Simulation summary

HSE06, on the structure from r2SCAN, of the electrons alone, at long wavelengths run on La3Ti2Ge4N11 [P4bm] finished: HSE06-calculated refractive-index anisotropy Δn = 0.085, refractive index from the HSE06 hybrid functional = 2.375
HSE06, on the structure from r2SCAN+rVV10, of the electrons alone, at long wavelengths run on monoclinic IrSiS [P2_1/c] finished: HSE06-calculated refractive-index anisotropy Δn = 0.166, refractive index from the HSE06 hybrid functional = 3.449
HSE06, on the structure from r2SCAN+rVV10, of the electrons alone, at long wavelengths run on orthorhombic bismuth pyrotitanate [Ima2] finished: HSE06-calculated refractive-index anisotropy Δn = 0.033, refractive index from the HSE06 hybrid functional = 2.420
HSE06, on the structure from r2SCAN+rVV10, of the electrons alone, at long wavelengths run on SnGeTeSe [R3m] finished: HSE06-calculated refractive-index anisotropy Δn = 0.321, refractive index from the HSE06 hybrid functional = 5.080
HSE06, on the structure from r2SCAN, of the electrons alone, at long wavelengths run on AlSnF5 [C2/m] finished: HSE06-calculated refractive-index anisotropy Δn = 0.039, refractive index from the HSE06 hybrid functional = 1.566
HSE06, on the structure from r2SCAN+rVV10, of the electrons alone, at long wavelengths run on monoclinic Sb4SeS6 [P2] finished: HSE06-calculated refractive-index anisotropy Δn = 0.760, refractive index from the HSE06 hybrid functional = 2.910